cubic Sc₂La₆SO (Fm-3m) / DFT-LDA (remark: doubtful: the cell and its end members may not have kept one structure) / energy of mixing from La3ScO and La3ScS in the Pm-3m structure: -8.472 meV/atom